First-principles data

| Formula | Space group | Method | Result |
|---|---|---|---|
| MnLi6O4 | #62 | r2SCAN+U | theoretical least direct gap 2.70 eV |
| TcRuCrO3F6 | #158 | r2SCAN+U | theoretical least direct gap 0.53 eV |
| Hf2CaSrO6 | #31 | HSE06 hybrid DFT | theoretical least direct gap 6.06 eV; theoretical band gap with spin-orbit coupling 5.96 eV |
| Ti2SnO5 | Pnma | r2SCAN+rVV10 | theoretical least direct gap 1.57 eV |